compound  case  functional  remark  back-bond strength as mean ICOHP before modification, N–Hf bonds that stay intact at surface N bonding to 1 added H [eV]  avg. ICOHP (N–Hf back bonds, intact), after modification, surface N bound to 1 added H [eV]
aminated (001) face of monoclinic-phase HfO2 carrying 3.8 bridge-bonded NH2 and 3.8 bridge-bonded OH per square nanometer, after adsorbing 0.9 molecules of HF per square nanometer  1.05 nm² surface cell  r2SCAN+rVV10  a rebuilt layer, which a real surface needn't reach; from a provisional projection; the starting surface has a lower form  -4.45  -3.27